formula, space group, case, functional, remark, result
bare Ru(0001), -, "C atom (in C11H13Hf; bonded to H, 2 C and Hf; one of 8 alike) of reacted HfCp2Me2 (split into C11H13Hf (on Ru) and CH3 (on Ru)), coverage 0.99 per nm²", RPBE ΔSCF on r²SCAN+rVV10 geometries, "not checked against measurements; other products may be lower; a charge-transfer final state, so the main line may lie higher", "core-level C 1s binding-energy shift (relative to C bonded to H, 2 C and Hf in gaseous HfCp2Me2, after adding the adsorbate-free surface's work function) -0.34 eV"
Os on Au(110) in pseudomorphic registry, -, -, DFT (PBEsol), the same calculation in r2SCAN+rVV10 missed its lab check on wetting; includes a change of the substrate itself, "energy per atom to add monolayer 1 from the unstrained bulk metal (negative if it wets) 3.16 eV; energy per atom to add monolayer 2 from the unstrained bulk metal -0.09 eV; change in surface energy from the first monolayer, against the bulk metal 4.30 J/m²; binding energy per atom of the first monolayer against free atoms (positive if bound) 6.30 eV; energy per atom to bury the first monolayer under the substrate's top layer -0.77 eV"
CO on Ir(111) in the presence of 5.8 nm⁻² of preadsorbed CO, -, lateral cell area: 1.03 nm², optB88-vdW//rev-vdW-DF2, the same calculation in rev-vdW-DF2 missed its lab check on clean surfaces, adsorption energy (negative if bound) -1.93 eV; change in adsorption energy from the clean surface (positive if weaker) 0.21 eV
cubic Sc₂O₃, "Ia3̄, #206", "Al substitutional on Sc (AlSc), most stable geometry for each charge state", hybrid DFT (HSE06), the supercell may bias an open shell's anisotropy; not checked against measurements, "slope of the formation energy with tensile biaxial strain in the (001) plane (charge -1, Fermi level at the valence band top, minimum over orientations) 66 meV/%; slope of the formation energy with tensile biaxial strain in the (001) plane (charge -1, Fermi level at the valence band top, maximum over orientations) 70 meV/%; slope of the formation energy with tensile strain under uniaxial stress along [110] (charge -1, Fermi level at the valence band top, minimum over orientations) 10 meV/%; slope of the formation energy with tensile strain under uniaxial stress along [110] (charge -1, Fermi level at the valence band top, maximum over orientations) 43 meV/%"
the reaction Co(iPr-amd)* + H* → Co* + HiPr-amd* on Co(0001), -, "HiPr-amd: N,N'-diisopropylacetamidine, iPr-amd: N,N'-diisopropylacetamidinate", rev-vdW-DF2, this method puts whole depositions too far uphill, reaction energy (each species adsorbed separately) 0.46 eV
surface reaction Me-amd(ads) + H₂O₂(ads) → HMe-amd(ads) + OOH(ads) on Cu(111), -, "HMe-amd: N,N'-dimethylacetamidine, Me-amd: N,N'-dimethylacetamidinate", rev-vdW-DF2, not checked against measurements, reaction energy (each species adsorbed separately) -0.12 eV
PdAl, "P2₁3, #198", -, RPBE + defect scattering theory, not checked against measurements, "residual resistivity per at.% of excess Pd (dilute limit, with Pd on Al's site as the compensating defect) 38.2 μΩ cm; residual resistivity per at.% of excess Al (dilute limit, with Al on Pd's site as the compensating defect) 13.3 μΩ cm"
transition structure for the gas-phase insertion reaction between MoO₂Cl₂ and SiF₂ to give MoO₂(SiClF₂)Cl, -, on the singlet surface, ωB97X-D3(BJ), -, magnitude of the imaginary frequency 37 cm-1; total Hirshfeld charge on the first reactant's atoms -0.05 e
the aqueous oxidation of the Si-Si bond of Si(OSiH3)3-SiH3 (a cluster model of silicon under its native oxide) by H2O2, -, "3 further explicit waters, etchant at 1 mol/L, one-step oxidation", ωB97M-V/SMD//B3LYP-D4, this method missed its lab check, gas-phase electronic part of the Gibbs energy barrier at 25 °C 31.6 kJ/mol; continuum solvation part of the Gibbs energy barrier at 25 °C 16.8 kJ/mol; zero-point part of the Gibbs energy barrier at 25 °C 1.5 kJ/mol; thermal enthalpy part of the Gibbs energy barrier at 25 °C -6.1 kJ/mol; entropic (-TΔS) part of the Gibbs energy barrier at 25 °C 71.0 kJ/mol
a-Al₂O₃ (7.2 OH/nm²), -, "reaction [C2H5S]* + MoO2Cl2 → Cl* + [C2H5S]MoO2Cl at a full inhibitor layer of ethanethiol (bound by EtSH + OH* → C2H5S* + H2O; 4.5 per nm²), surface cell area 1.11 nm², p = 10 Pa", transition-state theory on r²SCAN+rVV10, not checked against measurements; one patch of a glass that a learned potential made; the slab has a lower form; with estimated vibrations, Arrhenius activation energy of the reaction from the adsorbed state (400 °C) 0.59 eV; log10 of the prefactor of the reaction from the adsorbed state in s⁻¹ (400 °C) 13.2; log10 of the rate constant of the reaction from the adsorbed state in s⁻¹ (400 °C) 8.8; log10 of the reverse rate constant in s⁻¹ (400 °C) 7.9; log10 of the reaction probability per collision (400 °C) -3.2
atomic Cl adsorbed on amorphous SiO2 with 2.1 OSiMe3 and 2.1 OH per nm², -, "coverage 0.69 per nm², reacted: on 1 Si, CH3 came loose from the slab, and in the surface 1 Si-C bond opened", ωB97M-V//r²SCAN+rVV10, "not checked against measurements; one small patch, and a learned potential made the glass; the surface is metastable, as it has a lower form; other products may be lower", reactive adsorption energy from the gas (negative if exothermic) -1.10 eV
polar o-HfO₂ co-doped on the cation sublattice with Sc (3.12%) and Ta (3.12%), -, "zero stress, single Hf₃₀ScTaO₆₄ SQS, lowest-energy unconstrained switching path found, 32 f.u. reversed", r²SCAN+rVV10, not checked against measurements, switching barrier 58.7 meV per formula unit
diamond cubic Si, Fd-3m, "Y on Si's site, charge 0, spin 1/2, about C1 symmetry, nucleus: Si with 3 Si at 2.32 to 2.35 Å and 1 Y at 2.80 Å, part of the defect and with the most spin", hybrid DFT (HSE06), "sensitive to the k-mesh; rough, as it's sensitive to the k-mesh; the isotropic part lacks core polarization", principal ²⁹Si hyperfine value (smallest in size) -263 MHz; principal ²⁹Si hyperfine value (middle in size) -263 MHz; principal ²⁹Si hyperfine value (largest in size) -387 MHz
gaseous Nb(O)Me2, -, name: dimethyloxoniobium, r²SCAN-D4//ωB97X-D3(BJ), not checked against measurements, vertical ionization energy 7.52 eV; adiabatic ionization energy 7.29 eV; vertical electron affinity 0.63 eV
rutile TiO2 with 1 Mg for Ti and 2 interstitial H in 8 formula units, -, "lowest arrangement found, stress-free, space group Cm", r²SCAN+rVV10, not checked against measurements, share of O in the valence band edge 0.96; share of Ti in the conduction band edge 0.94; share of O in the conduction band edge 0.06
SiH₂F₂ adsorbed on the (111) facet of NiSi₂ with Si as the terminating layer, -, -, detailed balance with unit sticking on optB88-vdW//rev-vdW-DF2, the same calculation in rev-vdW-DF2 missed its lab check on binding energies, log10 of the desorption rate constant in s⁻¹ (200 °C) 12.6; log10 of the desorption rate constant in s⁻¹ (300 °C) 12.9; log10 of the desorption rate constant in s⁻¹ (400 °C) 13.1